{"formula": "Ru2Al3", "sg": "I4/mmm", "case": "Co migration by the vacancy mechanism, on Al's site, paired with a vacancy of Al", "xc": "r²SCAN", "remark": "this method missed its lab check; an upper bound", "activation energy for diffusion with a frozen-in vacancy concentration [eV]": 0.91}
{"formula": "monoclinic ZrO2", "sg": "P2_1/c", "case": "substitutional magnesium on the zirconium site (Mg_Zr), overall spin moment 0 μB when the defect charge is 0, 1 μB when it is -1", "xc": "r²SCAN", "remark": "one charge is never the lowest (negative U); this method missed its lab check", "(0/-) thermodynamic transition level above the valence band edge [eV]": 0.76, "(0/-) thermodynamic transition level below the conduction band edge [eV]": 3.39}
{"formula": "hydroxylated α-Al2O3(0001) surface with 15.3 bridging OH groups per nm²", "case": "C atom (in C4H10O2Sb; bonded to 2 H, O and C; one of 2 alike) of the adsorbed product of the step O-H* + Sb(OEt)3 → O-Sb(OEt)2* + EtOH, θ = 0.73 nm⁻²", "xc": "PBEsol ΔSCF on r²SCAN+rVV10 geometries", "remark": "not checked against measurements; the product may have lower forms; less sure, as electrons probably drifted into a level that the hole pulls down", "core-level C 1s binding-energy shift (relative to C bonded to 2 H, O and C in gaseous Sb(OEt)3) [eV]": -1.41}
{"formula": "TaF5 + SiH4 → Ta(SiH3)F4 + HF (silylation, gas phase)", "xc": "ωB97X-D3(BJ)", "entropy of reaction at 298 K and 1 bar [J/(mol K)]": 19.4}
{"formula": "amorphous 4:1:1 indium-gallium-zinc oxide", "case": "In atom (bonded to 6 O at 2.10 to 2.41 Å), pristine, quenched model 6", "xc": "HSE06 on r²SCAN geometries", "remark": "such values missed their lab check, which had only other elements; a learned potential made the glass", "indium-115 quadrupolar coupling C_Q [MHz]": 209}
{"formula": "outward H diffusion at TiSi(210) (Si/Ti termination)", "case": "axes b < c < a, 1.0 H atoms/nm², from its most stable site up to 2.15 Å deep to that on the surface, no tunneling", "xc": "rev-vdW-DF2 + harmonic transition-state theory", "remark": "not checked against measurements", "decadic logarithm of the 200 °C rate coefficient in s⁻¹": 8.7, "decadic logarithm of the 300 °C rate coefficient in s⁻¹": 9.5, "decadic logarithm of the 400 °C rate coefficient in s⁻¹": 10.0}
{"formula": "a-In-Zn-O (cation ratio In:Zn = 1:1)", "case": "O atom (neighbours Zn at 1.92 Å (which has 4 O), Zn at 2.00 Å (5 O), In at 2.09 Å (5 O), Zn at 2.16 Å (6 O)), pristine, quenched model 6, 1 eV broadening, energies calibrated against the measured ZnO peak", "xc": "LAK with a full core hole on r²SCAN geometries", "remark": "such values missed their lab check; a learned potential made the glass", "O K-edge absorption onset at a cross section of 0.25 Mb [eV]": 532.08, "absorption-weighted mean photon energy ⟨E⟩ at the O K edge from 528 to 548 eV [eV]": 538.27, "location of the 1st of 2 maxima in the O K-edge absorption cross-section [eV]": 535.2, "O K-edge absorption peak energy (2nd of 2 peaks) [eV]": 537.6}
{"formula": "bare tetragonal SrTiO3(001), SrO-ended", "case": "ordered monolayer of the sulfonic acid C8H18O3S (R-SO3H → RSO3* + H*, R = octyl, H* on a surface anion), 2.2 molecules per nm², 2 per cell", "xc": "optB88-vdW on rev-vdW-DF2 geometries", "remark": "this kind of calculation missed its lab check; such changes were mostly too negative", "change in work function after coating, taken as the vacuum-level step with band bending neglected [eV]": 1.25}
{"formula": "rhombohedral LiNbO3", "sg": "R3c", "case": "chromium at an interstitial site (Cr_i)", "xc": "r²SCAN", "remark": "this charge state isn't settled", "net atomic charge of Cr from Bader analysis, defect charge state 0 [e]": 1.32}
{"formula": "amorphous Ga-Zn oxide (Ga:Zn = 2:1)", "case": "O atom (bonded to 2 Ga and 1 Zn; 3.16 Å from the defect) at an O vacancy (charge +2; the missing O was bonded to 2 Ga and 1 Zn; nearest metals Ga at 2.0 Å, Ga at 2.4 Å, Zn at 2.9 Å, Ga at 3.0 Å and Zn at 3.7 Å)", "xc": "r²SCAN", "remark": "not checked against measurements; a learned potential made the glass; includes a lasting rearrangement of the glass; without the cell's charged background, about 0.2 eV higher per unit of positive charge; with the core hole its sign may differ", "initial-state oxygen 1s core-electron binding energy minus its mean value in the film without defects [eV]": 0.22, "initial-state oxygen 1s core-electron binding energy minus that of the same atom without the defect [eV]": 0.48}
{"formula": "a-In-Ga-O (cation ratio In:Ga = 1:2)", "case": "O atom (bonded to 1 In and 2 Ga; to 2 In and 1 Ga without the defect; 1.89 Å from the defect) at an O vacancy holding one H (charge +1; as H on metal; the missing O was bonded to 3 Ga; nearest metals Ga at 1.9 Å, Ga at 1.9 Å, Ga at 2.6 Å, In at 3.2 Å and Ga at 3.3 Å)", "xc": "r²SCAN", "remark": "not checked against measurements; a learned potential made the glass; without the cell's charged background, about 0.2 eV higher per unit of positive charge; with the core hole its sign may differ", "initial-state oxygen 1s core-electron binding energy minus its mean value in the film without defects [eV]": -0.11, "initial-state oxygen 1s core-electron binding energy minus that of the same atom without the defect [eV]": 0.17}
{"formula": "4H-SiC(0001) fully terminated by OH on the top-layer Si atoms, one per atom", "case": "reaction O-H* + AlMe3 → O-AlMe2* + CH4 (first ligand exchange), 0.98 nm² surface cell", "xc": "RPBE//r²SCAN+rVV10", "remark": "not checked against measurements; on the hexagonally stacked one of this polytype's two terraces", "ΔE_ads of the pre-reaction complex (negative when bound) [eV]": 0.36, "E_rxn (non-interacting reactants to non-interacting products) [eV]": -1.51, "reaction energy ΔE from non-interacting reactants to adsorbed products, desorption not included [eV]": -1.39, "E_des of the gas-phase product [eV]": -0.12}